Calculated properties

When Zn3BeTe4 (I-42m) is calculated with DFT-HSE06, the calculated minimum vertical gap between the valence and conduction bands is 2.82 eV and the calculated Eg^SOC is 2.48 eV.
When orthorhombic K2PbO3 (Cmc2_1) is calculated with r2SCANh, the calculated minimum vertical gap between the valence and conduction bands is 2.67 eV, the calculated Eg^SOC is 2.66 eV, the volumetric mass density is 5.02 g/cm3 and the energy relative to competing phases is 26 meV/atom.